Calculated properties

DD-PBE0 on HSE06 geometries predicts that Zr replacing Al paired with Ca replacing Al (Zr_Al–Ca_Al) in alpha-Al2O3 (R-3c, No. 167) (spin-1/2 center with charge -1 and roughly C3 symmetry) has a net spin on all the Al atoms of 0.02 electrons, a net spin on all the Ca atoms of 0.04 electrons, a net spin on all the O atoms of 0.26 electrons and a net spin on all the Zr atoms of 0.68 electrons.